First-principles data

Formula, Case, Functional, Remark, Result
oxygen vacancy (V_O) in amorphous indium zinc oxide with In:Zn = 1:1, "mean over 6 sites with 2 In + 2 Zn around the O site, Fermi level at the conduction band minimum, against ½O2", HSE06, a learned potential made the glass; not checked against measurements, formation energy of the defect in the +2 charge state 2.46 eV
O-vacancy defect near the interface of an amorphous SiO2 film on amorphous InGaZnO4 (model #2), "0.5 Å into the amorphous InGaZnO4 from interface 1, at a site bonded to 1 In + 1 Si + 1 Zn, Fermi level at the VBM of amorphous InGaZnO4, against O2 molecules", r2SCAN, one site in one model; includes a wider rearrangement of the stack; not converged with the cell's size; not checked against measurements, "formation energy, charge state +1 3.37 eV; formation energy, charge state 0 5.04 eV"
SiI2N(CH3)2 adsorbed on Si-terminated tetragonal MoSi2(112), -, rev-vdW-DF2, this method missed its lab check, "E_form relative to CH4, NH3, SiH4, HI and H2 gases -1.94 eV"
CH3C(O)CHC(CH2)O adsorbed on Al3Sc(111) exposing both Al and Sc atoms, -, optB88-vdW//rev-vdW-DF2, the same calculation in rev-vdW-DF2 missed its lab check, "formation energy taking CH4(g), H2O(g) and H2(g) as reference states 2.97 eV"
MoBr adsorbed on the Si-terminated Mo5Si3(110) surface, -, r2SCAN+rVV10//rev-vdW-DF2, the same calculation in rev-vdW-DF2 missed its lab check, "formation energy relative to Mo(s), HBr(g) and H2(g) -0.85 eV"
O-site Cl dopant in a-InGaZnO4 (270 K/ps quench), "at an O site originally bonded to Ga at 1.84 Å, Zn at 2.05 Å, In at 2.14 Å, Zn at 2.18 Å, Fermi level at the conduction band minimum, against ½Cl2 and ½O2", r2SCAN, a learned potential made the glass; not checked against measurements; one site in one model, formation energy of the defect in the +1 charge state 2.31 eV
substitutional N at the O site in a-InGaZnO with In:Ga:Zn = 1:1:4, "at an O site originally bonded to Zn at 1.94 Å, Zn at 1.99 Å, Zn at 2.01 Å, Zn at 2.02 Å, Fermi level at the conduction band minimum, against ½N2 and ½O2", HSE06, "a learned potential made the glass; not checked against measurements, and a related check on crystals missed; a single hole may be bound too weakly; one site in one model; may include the glass's own relaxation", formation energy of the defect in the 0 charge state 4.53 eV
CHCHO on Cu(111), -, RPBE//rev-vdW-DF2, the same calculation in rev-vdW-DF2 missed its lab check, "formation energy taking CH4(g), H2O(g) and H2(g) as reference states 4.10 eV"